Simulation summary

Task: estimate the r2SCAN+rVV10 result for interstitial Ni in 1T-HfS2 [P-3m1].
Answer: minimum Ni–S interatomic distance in charge state +2 2.48 angstrom and minimum Ni–S interatomic distance in charge state 0 2.21 angstrom